Simulation summary

compound & symmetry & system & functional & remark & result \\
\hline
MgPb & Pmma, No. 51 & -1.5% biaxial strain in the (001) plane & GGA-PBE & doubtful: the cells may differ in a second way, such as a distortion that only some of them made, so their differences needn't come from the stated change & minimum optical phonon frequency ω_min at the Γ point (imaginary modes negative) 28.59 1/cm \\
Mg3ZnO4 & P4/mmm, No. 123 & -1.5% uniaxial strain along [001] & LDA & - & minimum optical phonon frequency ω_min at the Γ point (imaginary modes negative) 148.4 1/cm; average ε∞ 3.554; directionally averaged long-wavelength refractive index 1.885; extraordinary minus ordinary refractive index -0.037 \\
BaCaMg4Bi4 & P2/m & - & PET-OMat-S (machine-learned potential) & - & minimum optical phonon frequency ω_min at the Γ point (imaginary modes negative) 45.24 1/cm \\
Cu2V3S6Te & P-62m, No. 189 & - & PET-MAD-S 1.6 (machine-learned potential) & - & minimum optical phonon frequency ω_min at the Γ point (imaginary modes negative) -70.31 1/cm \\